Computed values

Calculations on the Ti-Cu-Ag compound Ti$_2$CuAg$_3$ (space group P$\bar{6}$m2) with HISS yield a theoretical band gap of 0.0 eV.

Calculations on the Au-Pd compound AuPd (space group I4$_1$/amd) (lattice fixed to that of PtPd) with WC (remark: doubtful) yield a mean Fermi velocity of 3.592 10⁵ m/s.